DFT results

| Crystal | Symmetry | System | Functional | Result |
|---|---|---|---|---|
| CsCl-type CoTi | - | - | r²SCAN+rVV10 | density of electronic states g(E) within roughly 0.4 eV on either side of the Fermi level 0.639 states/eV per atom; spin polarization near the Fermi level 63.96 %; maximum atom-resolved spin moment 1.373 μ_B |
| rhombohedral FeNb<sub>3</sub>Zr<sub>2</sub> | R-3m | - | HSE06 | density of electronic states g(E) within roughly 0.4 eV on either side of the Fermi level 0.621 states/eV per atom; G<sub>VRH</sub> 62.62 GPa; Young's modulus E in the Hill approximation 166.4 GPa; elastic stiffness c11 248.3 GPa; elastic stiffness c12 119.0 GPa; elastic stiffness c13 118.2 GPa |
| Nb2RhAl3 | P63/mmc | neutral Nb-on-Rh antisite, 36-atom cell | r2SCAN | density of electronic states g(E) within roughly 0.4 eV on either side of the Fermi level 0.586 states/eV per atom |
| HfTi4Al2C3 | R3m | Sn substituting for Al (next to 6 Al, 3 Hf and 3 Ti), 1 in 8 | PBEsol | density of electronic states g(E) within roughly 0.4 eV on either side of the Fermi level 0.331 states/eV per atom |
| γ-TiAl | P4/mmm | - | PBEsol | density of electronic states g(E) within roughly 0.4 eV on either side of the Fermi level 0.895 states/eV per atom |
| trigonal Pt<sub>4</sub>SnSe<sub>10</sub> | P-3m1 | - | HSEsol | density of electronic states g(E) within roughly 0.4 eV on either side of the Fermi level 0.086 states/eV per atom |
| trigonal Ta<sub>2</sub>ScSr<sub>3</sub>O<sub>9</sub> | P-3m1 | neutral scandium-on-strontium antisite (ScSr) (site 2 of 2), 30 atoms/cell | HISS | density of electronic states g(E) within roughly 0.4 eV on either side of the Fermi level 0.145 states/eV per atom |
| trigonal NbTaTi | P3m1 | - | PBEsol | density of electronic states g(E) within roughly 0.4 eV on either side of the Fermi level 1.430 states/eV per atom |